## Al2Ga3P2Sb3 (space group I-4m2)
HSE06 results
mean atomic volume: 25.3 Å³/atom

## NiBi2O6 (space group P42/mnm), spins alternating (001) planes
PBEsol results
density of states within about 0.4 eV of the Fermi energy: 0.380 states/eV per atom
largest on-site spin moment: 0.636 Bohr magnetons
energy with respect to the ferromagnetically initialized state: 2.91 meV per Ni atom

## CoMn2S2O4 (space group Cm), +1.6% uniaxial strain parallel to [010]
HISS results
largest on-site spin moment: 3.001 Bohr magnetons

## NiV3TiZr (space group R3m)
PET-OMat-S (machine-learned potential) results
lowest zone-center optical phonon frequency (negative if imaginary): 132.6 cm-1

## NbTaCd4O9 (space group P3c1)
HSE06 results
calculated direct band gap: 3.892 eV

## GeSi8C (space group R3m), -3% uniaxial strain parallel to [11-20]
GFN1-xTB (tight binding) results
remark: doubtful: this method may have relaxed the cell to another structure than the given one
density of states within about 0.2 eV of the Fermi energy: 0.074 states/eV per atom
total energy per atom referenced to zero strain: -9.176 meV per atom
uniaxial normal stress (compression negative): -1.065 GPa

## AlInCo2Ir2Hf2 (space group P-4m2)
PET-OMat-S (machine-learned potential) results
polycrystalline shear modulus in the Voigt-Reuss-Hill approximation: 64.34 GPa
VRH Young's modulus: 172.3 GPa
elastic modulus C11: 281.6 GPa
elastic modulus C12: 92.09 GPa
elastic modulus C13: 155.8 GPa
elastic modulus C33: 231.1 GPa

## CI3F (space group Pnma)
PBEsol+D3(BJ) results
formation energy per atom: -0.46 eV per atom

## MgCd4Zn2Te7 (space group Imm2)
r²SCAN results
unit-cell edge length a: 4.523 angstrom
cell parameter along the b axis: 4.527 angstrom
lattice constant c: 45.17 angstrom
theoretical density: 5.378 g/cm3
mean nearest-neighbor separation: 2.758 angstrom

## Sc2CF2 (space group R-3m)
SevenNet-0+D3(BJ) (machine-learned potential) results
lowest zone-center optical phonon frequency (negative if imaginary): 143.8 cm-1

## Ru2FeNb3Ti6 (space group Cmmm), -1.5% uniaxial strain parallel to [100]
r²SCAN results
mean atomic volume: 15.7 Å³/atom

## O (space group Pnnm)
evGW0@r²SCAN results
calculated direct band gap: 8.333 eV

## C12H12Se4 (space group C2/m), at a pressure of 4.5 GPa
rVV10 results
mean atomic volume: 9.9 Å³/atom

## FeAu5 (space group Cmmm)
EAM (force field) results
remark: not the ground state
bulk modulus K: 178 GPa

## Al5In2P5As2 (space group R3m)
MACE-MPA-0 (machine-learned potential) results
remark: without LO-TO splitting
highest-frequency Γ mode without LO–TO splitting: 424 cm-1

## Co3FeN (space group Pm-3m), +2.4% uniaxial deformation along [110], cell otherwise fixed
PBEsol results
total energy per atom referenced to zero strain: 6.724 meV per atom
uniaxial normal stress (compression negative): 8.735 GPa

## CuCdAs (space group I41md)
PBEsol results
mean atomic volume: 18.4 Å³/atom

## TiCo2PtAl2 (space group Amm2)
PET-OMat-S (machine-learned potential) results
polycrystalline shear modulus in the Voigt-Reuss-Hill approximation: 60.84 GPa
VRH Young's modulus: 162.2 GPa
Poisson's ratio (Voigt–Reuss–Hill average): 0.333
aggregate compressional wave velocity V_P: 5.314 km/s
polycrystalline transverse sound velocity: 2.659 km/s
θ_D^el: 374.4 K

## Pt5Co2Fe (space group Cm)
PET-OMat-S (machine-learned potential) results
polycrystalline transverse sound velocity: 2.312 km/s
θ_D^el: 316.0 K

## CaSrS2O8 (space group R-3), +1.6% uniaxial strain parallel to [0001]
HSE06 results
average strain perpendicular to the loading direction: -0.420 %

## A15 SnTa3, +3% uniaxial strain parallel to [111]
LAK results
density of states within about 0.2 eV of the Fermi energy: 0.929 states/eV per atom

## Rh3Te2 (space group R32)
PET-OMat-S (machine-learned potential) results
elastic modulus C44: 26.87 GPa
Poisson's ratio (Voigt–Reuss–Hill average): 0.379
aggregate compressional wave velocity V_P: 3.947 km/s
polycrystalline transverse sound velocity: 1.741 km/s
θ_D^el: 213.8 K

## FeBe5 (space group F-43m), -1.5% uniaxial strain parallel to [001]
LDA results
total energy per atom referenced to zero strain: 1.489 meV per atom
uniaxial normal stress (compression negative): -3.801 GPa

## antifluorite potassium hexabromoosmate(IV), +2% uniaxial deformation along [111], cell otherwise fixed
PBEsol results
density of states within about 0.2 eV of the Fermi energy: 0.541 states/eV per atom
spin polarization ratio near the Fermi energy: -97.18 %
largest on-site spin moment: 1.290 Bohr magnetons
total energy per atom referenced to zero strain: 0.708 meV per atom
uniaxial normal stress (compression negative): 0.509 GPa

## lead(II) molybdate (space group I41/a), at a pressure of 16 GPa
DD-RSH-CAM results
calculated direct band gap: 3.455 eV

## Bi3Zn2Mg2Na (space group R-3m)
PET-MAD-S 1.6 (machine-learned potential) results
bulk modulus K: 27 GPa

## Pt3S2Se2Te2 (space group P3m1), -1.5% uniaxial strain parallel to [11-20]
rev-vdW-DF2 results
mean atomic volume: 21.0 Å³/atom

## Mg3HgZn4Se8 (space group P3m1), -3% biaxial strain in the (0001) plane, other dimensions held
HSE06 results
calculated bandgap energy: 1.60 eV

## In2Ni3AgZr2 (space group P-4m2), -1.5% uniaxial strain parallel to [001]
SOGGA11 results
density of states within about 0.2 eV of the Fermi energy: 0.731 states/eV per atom
total energy per atom referenced to zero strain: 0.784 meV per atom
uniaxial normal stress (compression negative): -0.760 GPa

## Cu4CaSrO6 (space group Pmm2)
WC results
remark: doubtful: it includes the strain energy of another functional's geometry
formation energy per atom: -1.43 eV per atom

## AgF, sheet, +2% biaxial strain in its plane
LDA results
total energy per atom referenced to zero strain: 1.311 meV per atom
mean normal membrane stress (tension positive): 0.786 N/m

## AgAlO2 (space group P63/mmc), +1.2% shear strain between [11-20] and [1-100]
PBEsol results
electron effective mass: 0.49 mₑ